{"compound": "WRu3O8", "space_group": "Pmmm", "system": "neutral O vacancy (site 4 of 4), 24-atom cell", "method": "PBEsol", "remark": "doubtful: the cells may differ in a second way, such as a distortion that only some of them made, so their differences needn't come from the stated change", "density of states within about 0.4 eV of the Fermi level [states/eV per atom]": 0.752}
{"compound": "G-phase Al12Mn", "system": "germanium-on-aluminum substitution (GeAl), on 1 of 24 sublattice sites", "method": "TPSS", "density of states within about 0.4 eV of the Fermi level [states/eV per atom]": 0.303}
{"compound": "B2 RuAl", "system": "silver-on-ruthenium substitution (AgRu), on 1 of 16 sublattice sites", "method": "PBEsol", "remark": "doubtful", "density of states within about 0.4 eV of the Fermi level [states/eV per atom]": 0.658}
{"compound": "zirconium(III) chloride", "space_group": "P63/mcm", "method": "r2SCAN+D3(BJ)", "remark": "doubtful", "density of states within about 0.4 eV of the Fermi level [states/eV per atom]": 0.497}
{"compound": "body-centered cubic elemental tantalum", "system": "substitutional zirconium (ZrTa), on 1 of 32 sublattice sites", "method": "PBE", "density of states within about 0.4 eV of the Fermi level [states/eV per atom]": 1.317}
{"compound": "WTaS4", "space_group": "Cm", "method": "LDA", "density of states within about 0.4 eV of the Fermi level [states/eV per atom]": 0.328}
{"compound": "Al8Ni4Co3Rh", "space_group": "P4/mmm", "system": "cadmium-on-aluminum substitution (CdAl) (site 1 of 4), doped with 6.25% cadmium", "method": "LDA", "density of states within about 0.4 eV of the Fermi level [states/eV per atom]": 0.496}
{"compound": "Al4Cu15", "space_group": "P4/mmm", "method": "PBE", "density of states within about 0.4 eV of the Fermi level [states/eV per atom]": 0.319}
{"compound": "PdMnGe", "space_group": "P-62m", "method": "PBEsol", "density of states within about 0.4 eV of the Fermi level [states/eV per atom]": 0.422, "spin polarisation near the Fermi level [%]": -39.72, "largest spin moment on one atom [μB]": 3.325}
{"compound": "ordered NbMo1.5W0.5", "space_group": "P3m1", "method": "SCAN", "density of states within about 0.4 eV of the Fermi level [states/eV per atom]": 0.526}
{"compound": "TaS2", "system": "P substituting for S in a sheet, 1 in 24", "method": "r2SCAN", "density of states within about 0.4 eV of the Fermi level [states/eV per atom]": 0.436}
{"compound": "AlYSi", "space_group": "Cmcm", "method": "LDA", "density of states within about 0.4 eV of the Fermi level [states/eV per atom]": 0.305}
{"compound": "CoSO", "space_group": "P3m1", "system": "neutral sulfur-on-cobalt antisite defect (SCo), supercell size: 27 atoms", "method": "PBEsol", "remark": "doubtful", "density of states within about 0.4 eV of the Fermi level [states/eV per atom]": 0.710}
{"compound": "SnGe2CSi8", "space_group": "Cm", "method": "LDA", "density of states within about 0.4 eV of the Fermi level [states/eV per atom]": 0.106}
{"compound": "Nb2PdS6", "system": "neutral niobium-site vacancy (VNb) in a sheet, supercell size: 27 atoms", "method": "LDA", "remark": "doubtful: the average over energy may be far from the value at the Fermi level itself, and can even change the other way", "density of states within about 0.4 eV of the Fermi level [states/eV per atom]": 0.205}
{"compound": "ordered GaP0.5Sb0.5", "space_group": "R3m", "system": "cadmium-on-gallium substitution (CdGa) (next to 1 P and 3 Sb), doped with 7.14% cadmium", "method": "LAK", "density of states within about 0.4 eV of the Fermi level [states/eV per atom]": 0.126}